[r²SCAN] monoclinic SrPbSiO5 (C2/c): formation energy = -2.4 eV/atom
[r²SCAN] monoclinic Ca3GdCuPd11O16 (Cm): density = 7.66 g/cm³, energy above competing phases = 12 meV/atom, cohesive energy = 4.66 eV/atom, states at Fermi level = 0.13 per eV per atom
[r²SCAN] MnMoN2 (Pbcm): volume = 10 Å³/atom
[r²SCAN] cubic Ni3Si (Pm-3m), (211) surface plane, no spin: surface energy = 2.5 J/m2
[r²SCAN] chalcopyrite CdSnP2: shear modulus = 32 GPa, Young's modulus = 81 GPa
[r²SCAN] orthorhombic W3MoC4 (Fmm2), dilute Cu impurity: heat of solution of Cu = 4.10 eV, heat of solution of Cu at saturation = 4.10 eV, change of volume by one atom of Cu = -0.8 Å³, excess of the heat at saturation over that from the element = 0.00 eV
[r²SCAN] low clinoferrosilite (FeSiO3): net magnetic moment = 0.0 μB/atom
[r²SCAN] tetragonal Zr2OsIrSb2 (P-4m2): formation energy = -0.8 eV/atom
[HSE] rhombohedral Tl2SrO2 (R-3m): formation energy = -1.4 eV/atom
[HSE] Mg2ZnO3 (I4/mmm): complexity factor of the electrons in HSE06 = 1, electron mass in HSE06, in the lightest direction = 0.32 mₑ, electron mass in HSE06, in the heaviest direction = 0.33 mₑ, assured complexity factor of the electrons in HSE06 = 1, assured density-of-states mass of the electrons in HSE06 = 0.32 mₑ, least vertical distance from the electrons' band to the next, near its edge, in HSE06, up to 5 eV = 4.54 eV
[r²SCAN] CaMnSiO5 (C2/c): volume = 11 Å³/atom
[r²SCAN] monoclinic Au2SiO3 (C2/c), (100) surface plane: surface energy = 0.6 J/m2
[r²SCANh] monoclinic Sr16PdSn7O30(O2) (Pm): computed band gap = 3.1 eV
[HSE] orthorhombic Th3GeSi4 (Amm2): density = 8.38 g/cm³, energy above competing phases = 20 meV/atom
[HSE] triclinic EuAg7TiV7O8F32 (P1): computed band gap = 0.4 eV
[r²SCAN (on a learned potential's structures, which DFT didn't relax again where its forces were small, with any size correction from that potential's own relaxations)] hexagonal ZnTiO3, ion: O, by: vacancy, directions: 1: migration barrier for O by vacancies along the easiest path = 0.78 eV
[r²SCAN] Sr2ScW2N6 (I4/mmm): formation energy = -1.1 eV/atom
[r²SCAN] orthorhombic LaTiN2 (Pmmn), (001) surface plane: work function = 2.2 eV
[r²SCAN] orthorhombic Ga3BO6 (Pnma): computed band gap = 3.7 eV
[r²SCAN+rVV10] monoclinic TlGd4Al3Ta2O16 (C2/c) (remark: the magnetic order is undecided): net magnetic moment = 0.0 μB/atom
[r²SCAN+rVV10, calibrated] trigonal SnSbSe2S2 (P-3m1), element: Sb: isomer shift of ¹²¹Sb = -3.81 mm/s
[r²SCAN] trigonal Ni2In2Ga (P-3m1): density = 8.56 g/cm³, energy above competing phases = 8 meV/atom, cohesive energy = 3.67 eV/atom, states at Fermi level = 0.28 per eV per atom
[a hydrogen-like model (on r²SCAN+rVV10's band mass)] tetragonal CdAs2 (I4122), H interstitial defect (remark: a hydrogen-like estimate): defect's deepest level, from the nearer band edge = 0.01 eV, defect's donor level, below the conduction-band bottom = 0.01 eV
[r²SCAN] rhombohedral Sr6YAl(BO3)6 (R-3): density = 4.25 g/cm³, energy above competing phases = -20 meV/atom, cohesive energy = 6.49 eV/atom
[HSE] monoclinic Sb2TeSe2 (P21/c): computed band gap = 1.2 eV
[DD-r²SCANH with spin-orbit coupling] rhombohedral Sc2Hf3Ir3Cu2Sn2Sb3 (R3m): computed band gap = 0.9 eV
[r²SCAN] orthorhombic CaCuN (Pmmm): density = 4.28 g/cm³, cohesive energy = 4.22 eV/atom
[r²SCAN+rVV10] BaSn2Bi (R-3m), (10-17) surface: work function = 3.4 eV
[r²SCAN+rVV10] monoclinic Ba11Sb4Te5 (Cc): density = 5.21 g/cm³, energy above competing phases = 56 meV/atom, cohesive energy = 4.09 eV/atom
[r²SCAN] PtZn15Sn8Si8P32 (P-4): net magnetic moment = 0.0 μB/atom
[HSE06+D3] tetragonal BaWS4 (I41/a): volume = 27 Å³/atom
[r²SCAN] Mo4Si7 (P-4c2), (103) surface (remark: perhaps lowered by a distortion): surface energy = 1.9 J/m2